formula; space group; method; C44 [GPa]; ν_VRH; polycrystalline longitudinal sound velocity [km/s]; S-wave velocity of the polycrystalline material [km/s]; ΘD (elastic) [K]
TaW2N3; #123; MACE-MPA-0 (machine-learned potential); 47.44; 0.363; 5.142; 2.383; 347.7